Calculations on orthorhombic FrHgPo (space group No. 71) with r2SCAN+rVV10 yield an E above hull of 0.0 meV per atom, a ρ of 8.01 g/cm3, a formation energy per atom including spin-orbit coupling of -0.622 eV/atom and a DOS at the Fermi level (SOC included) of 0.003 per eV per atom.
Calculations on orthorhombic Ir₅Mn₃ (space group No. 65) with DFT (r2SCAN) yield an average Bader volume of Mn of 9.5 Å^3 and an average Bader volume of Ir of 16.3 Å^3.